Compound & Symmetry & System & Functional & Remark & Energy of formation [eV per atom] \\
\hline
AgAlSiS4 & C2 & - & rSCAN & doubtful: it includes the strain energy of another functional's geometry & -0.80 \\
cubic double perovskite strontium zinc tungstate & - & - & DFT (r2SCAN) & - & -2.72 \\
trigonal rubidium sodium ruthenium fluoride (RbNaRuF$_{6}$) & P312 & - & DFT (r2SCAN) & - & -2.52 \\
trigonal Zr$_{2}$Sn$_{3}$S$_{6}$Se$_{4}$ & P3m1 & - & rev-vdW-DF2 & - & -0.88 \\
Sc2Co4SnGe & P4/nmm & - & PET-OMat-S (machine-learned potential) & - & -0.43 \\
HfZr3S6Se2 & P3m1 & - & r²SCAN+rVV10 & - & -1.79 \\
Nb2Pt3 & Immm & - & RPA@r²SCAN & - & -0.70 \\
Ti4AlSnC2 & P-6m2 & - & PET-OMat-S (machine-learned potential) & - & -0.74 \\
orthorhombic W$_{3}$TaS$_{6}$Te$_{2}$ & Imm2 & - & DFT (r2SCAN) & doubtful: it includes the strain energy of another functional's geometry & -0.78 \\
rhombohedral Sc$_{3}$YSe$_{3}$S$_{3}$ & R3 & - & DFT (LDA) & doubtful: it includes the strain energy of another functional's geometry & -1.89 \\
monoclinic palladium tantalum selenide (PdTa$_{2}$Se$_{6}$) & C2/m & - & optPBE-vdW & doubtful: it includes the strain energy of another functional's geometry & -0.57 \\
Ti2Ni6B & Fm-3m & - & TM & - & -0.34 \\
Mg3CdZnSeTe4 & Cm & - & DFT (LDA) & doubtful: it includes the strain energy of another functional's geometry & -0.69 \\
CAl4Cl6O & R3m & - & HSE06+D3(BJ) & - & -0.97 \\
orthorhombic vanadium(V) sulfide & Pmmn & - & vdW-DF-cx & doubtful: it includes the strain energy of another functional's geometry & -0.74 \\
tetragonal intermetallic TiPt$_{2}$Al & P4/mmm & - & RPA@PBEsol & doubtful: it includes the strain energy of another functional's geometry & -0.99 \\
tetragonal intermetallic Mn$_{3}$FeAl$_{4}$ & P4/mmm & - & DFT (LDA) & - & -0.23 \\
tetragonal intermetallic Fe$_{2}$Ru$_{9}$Cu & P4/mmm & - & SCAN & doubtful: it includes the strain energy of another functional's geometry & 0.24 \\
tetragonal intermetallic MnPt$_{3}$ & P4/mmm & - & OFR2 & not the ground state & -0.25 \\
tetragonal intermetallic Ba$_{3}$LiMg$_{4}$ & P4/mmm & - & hybrid DFT (HSE06) & doubtful: it includes the strain energy of another functional's geometry & -0.02 \\
PdAu2CuIn2 & P3m1 & - & DFT (PBEsol) & - & -0.20 \\
AsOF & P21 & - & rMS-RPBEl & doubtful: it includes the strain energy of another functional's geometry & -1.47 \\
monoclinic molybdenum tin platinum telluride (MoSnPtTe$_{6}$) & Cm & - & DFT (LDA) & doubtful: it includes the strain energy of another functional's geometry & -0.09 \\
orthorhombic Li$_{2}$CdSiS$_{2}$Se$_{2}$ & Fmm2 & - & MACE-MPA-0 (machine-learned potential) & - & -0.89 \\
orthorhombic intermetallic Mn$_{6}$CoPtNi$_{4}$ & Amm2 & - & DFT (PBEsol) & - & 0.01 \\
rhombohedral sodium bismuth tantalum oxide (NaBi$_{2}$TaO$_{6}$) & R3 & ordering with R3 symmetry, 50% of pairs unlike & hybrid DFT (HSE06) & - & -1.89 \\
NaLaZr2O6 & C2/c & - & N12 & doubtful: it includes the strain energy of another functional's geometry & -3.07 \\
tetragonal Ga$_{5}$N$_{4}$P & I$\bar{4}$m2 & - & MACE-MPA-0 (machine-learned potential) & - & -0.37 \\
SrPbBi2 & P4/mmm & - & PET-OMAD-S (machine-learned potential) & - & -0.50 \\
SrMnWO6 & P312 & - & DFT (PBEsol) & - & -2.36 \\
monoclinic barium lanthanum bismuth oxide (Ba$_{2}$LaBiO$_{6}$) & C2/m & - & DFT (PBEsol) & - & -2.49 \\
CdBr3 & C2 & - & PET-OMAD-S (machine-learned potential) & - & -0.73 \\